Computed values

crystal, functional, remark, result
LaNb/amorphous SiO2 gate stack, r²SCAN, a learned potential made the glass, effective work function 3.080 eV; metal work function after separation from the dielectric 2.684 eV
"crystalline OsPt/amorphous Al2O3 gate stack, with 2 interfacial O atoms per nm²", r²SCAN, a learned potential made the glass; this method failed its lab check, effective work function 5.424 eV